{"compound": "gas-phase dissociative ionization e⁻ + ZrCl3(OEt) → ZrCl2(OEt)⁺ + Cl + 2 e⁻", "method": "B2GP-PLYP-D3(BJ)//ωB97X-D3(BJ)", "remark": "not checked against measurements", "thermochemical threshold energy at 0 K [eV]": 12.06}
{"compound": "the gas-phase dissociative ionization e⁻ + HfCl(NMe2)2 → HfCl(NMe2)⁺ + NMe2 + 2 e⁻", "method": "B2GP-PLYP-D3(BJ)//ωB97X-D3(BJ)", "remark": "not checked against measurements", "thermochemical threshold energy at 0 K [eV]": 10.42}
{"compound": "the gas-phase dissociative ionization e⁻ + SbEt2 → SbEt + C2H5⁺ + 2 e⁻", "method": "r2SCAN-D4//ωB97X-D3(BJ)", "remark": "not checked against measurements", "thermochemical threshold energy at 0 K [eV]": 10.20}
{"compound": "the gas-phase dissociative ionization e⁻ + SiMeBr → SiBr + CH3⁺ + 2 e⁻", "method": "r2SCAN-D4//ωB97X-D3(BJ)", "remark": "not checked against measurements", "thermochemical threshold energy at 0 K [eV]": 13.00}
{"compound": "fragmentation of gaseous Ir(O2CH)2 into Ir(O2CH) and O2CH⁻ upon electron capture", "method": "PBE0-D3(BJ)//ωB97X-D3(BJ)", "remark": "not checked against measurements; a ground state's spin is unsure", "thermochemical threshold energy at 0 K [eV]": 1.59}
{"compound": "gas-phase dissociative ionization e⁻ + InMe2(OiPr) → InMe2 + OiPr⁺ (rearranged) + 2 e⁻", "method": "r2SCAN-D4//ωB97X-D3(BJ)", "remark": "not checked against measurements", "thermochemical threshold energy at 0 K [eV]": 8.93}
{"compound": "gas-phase dissociative electron attachment e⁻ + InMe2(NCO) → InMe2 + NCO⁻", "method": "PBE0-D3(BJ)//ωB97X-D3(BJ)", "remark": "not checked against measurements", "thermochemical threshold energy at 0 K [eV]": 0.70}
{"compound": "gas-phase ion-pair formation e⁻ + PhPO3H2 → Ph⁺ + PO(OH)2⁻ + e⁻", "system": "parent molecule: phenylphosphonic acid", "method": "ωB97M-V//ωB97X-D3(BJ)", "remark": "not checked against measurements", "thermochemical threshold energy at 0 K [eV]": 10.02}
{"compound": "electron-impact ion-pair formation from gas-phase BaH2 giving BaH⁺ and H⁻", "method": "r2SCAN-D4//ωB97X-D3(BJ)", "remark": "not checked against measurements", "thermochemical threshold energy at 0 K [eV]": 6.46}
{"compound": "gas-phase dissociative electron attachment e⁻ + Ru(EtCp)(CO)2 → Ru(EtCp)(CO)⁻ + CO", "method": "r2SCAN-D4//ωB97X-D3(BJ)", "remark": "not checked against measurements", "thermochemical threshold energy at 0 K [eV]": 1.29}
{"compound": "the gas-phase dissociative electron attachment e⁻ + AlMe3(NHMe2) → AlMe3⁻ + HNMe2", "method": "PBE0-D3(BJ)//ωB97X-D3(BJ)", "remark": "not checked against measurements", "thermochemical threshold energy at 0 K [eV]": 1.16}
{"compound": "dissociative electron attachment to gas-phase InHF2 yielding InF2⁻ + H", "method": "r2SCAN-D4//ωB97X-D3(BJ)", "remark": "not checked against measurements", "thermochemical threshold energy at 0 K [eV]": -0.25}
{"compound": "the gas-phase dissociative ionization e⁻ + TiClBr → TiBr + Cl⁺ + 2 e⁻", "method": "ωB97M-V//ωB97X-D3(BJ)", "remark": "not checked against measurements", "thermochemical threshold energy at 0 K [eV]": 18.00}
{"compound": "the gas-phase dissociative ionization e⁻ + CHFI2 → CFI2⁺ + H + 2 e⁻", "method": "r2SCAN-D4//ωB97X-D3(BJ)", "thermochemical threshold energy at 0 K [eV]": 11.45}
{"compound": "FeI(CO)⁻ formation through loss of neutral CO in DEA to gaseous FeI(CO)2", "method": "r2SCAN-D4//ωB97X-D3(BJ)", "remark": "not checked against measurements", "thermochemical threshold energy at 0 K [eV]": -0.44}
{"compound": "polar dissociation of an isolated MoCl4(NH2) molecule to MoCl4⁻ and NH2⁺ by electron impact", "method": "CCSD(T)//ωB97X-D3(BJ)", "remark": "not checked against measurements; a large triples correction", "thermochemical threshold energy at 0 K [eV]": 10.54}
{"compound": "the gas-phase dissociative electron attachment e⁻ + P(O)H2 → PH2 + O⁻", "method": "PBE0-D3(BJ)//ωB97X-D3(BJ)", "remark": "not checked against measurements", "thermochemical threshold energy at 0 K [eV]": 3.22}
{"compound": "the gas-phase dissociative ionization e⁻ + AlMe → Al + CH3⁺ + 2 e⁻", "method": "CCSD(T)//ωB97X-D3(BJ)", "remark": "not checked against measurements", "thermochemical threshold energy at 0 K [eV]": 12.85}
{"compound": "gas-phase dissociative electron attachment e⁻ + BMe3(PH3) → BMe2(PH3)⁻ + CH3", "method": "ωB97M-V//ωB97X-D3(BJ)", "remark": "not checked against measurements", "thermochemical threshold energy at 0 K [eV]": 3.18}
{"compound": "gas-phase negative ion formation via e⁻ + MoCl4(NH2) → MoCl3(NH2) + Cl⁻", "method": "ωB97M-V//ωB97X-D3(BJ)", "remark": "not checked against measurements", "thermochemical threshold energy at 0 K [eV]": -1.26}
{"compound": "gas-phase dissociative ionization e⁻ + SnMe3(SiMe3) → SnMe3 + SiMe3⁺ + 2 e⁻", "method": "r2SCAN-D4//ωB97X-D3(BJ)", "remark": "not checked against measurements", "thermochemical threshold energy at 0 K [eV]": 8.99}
{"compound": "gas-phase negative ion formation via e⁻ + As(O)H → AsH + O⁻", "method": "PBE0-D3(BJ)//ωB97X-D3(BJ)", "remark": "not checked against measurements", "thermochemical threshold energy at 0 K [eV]": 3.04}
{"compound": "gas-phase dissociative electron attachment e⁻ + nacnac → CH3NC(CH3)CHCCH3⁻ + NMe", "system": "parent molecule: the neutral radical of the N,N'-dimethyl-2,4-pentanediiminato ligand", "method": "r2SCAN-D4//ωB97X-D3(BJ)", "remark": "not checked against measurements", "thermochemical threshold energy at 0 K [eV]": 2.90}
{"compound": "gas-phase dissociative electron attachment e⁻ + CoCl2(NMe3) → CoCl(NMe3) + Cl⁻", "method": "PBE0-D3(BJ)//ωB97X-D3(BJ)", "remark": "not checked against measurements", "thermochemical threshold energy at 0 K [eV]": 0.32}